Calculated properties

According to r²SCAN, Li$_{2}$SrThF$_{8}$ (space group I$\bar{4}$, tetragonal) has an elastic shear modulus of 25.7 GPa, a Young's modulus of 68.6 GPa, a lateral contraction ratio ν of 0.33, a mass per unit volume of 4.97 g cm⁻³, a K of 66.9 GPa and an A^U of 0.83.

At the r²SCAN+U+rVV10 level, RbCuScBr$_{6}$ (space group P1, triclinic) shows a hull distance of 51 meV per atom and a mass per unit volume of 3.95 g cm⁻³.